Simulation summary

Q: What does r2SCAN on r2SCAN+rVV10 geometries give for a Cl atom (bonded to W; Cl-W 2.35 Å) of intact adsorbed WCl6 on adsorbate-free Ir(111) (θ = 0.98 nm⁻²) (remark: at best metastable, as a reacted form is lower)?
A: The Bader charge of Cl (ground state) is -0.49 e.